DFT results

Calculations on bare Ru(10-10) following oxygen adsorption, 26.2 × 10¹⁴ cm⁻² O added (A = 0.92 nm² per surface cell) with r2SCAN+rVV10 (remark: a rebuilt layer, which a real surface needn't reach; from a provisional projection; r2SCAN+rVV10's magnetism here may be an artefact) yield a mean O-Ru ICOHP (added O bonded to 3 Ru) of -3.49 eV and a mean O-Ru bond order ICOBI (added O bonded to 3 Ru) of 0.49.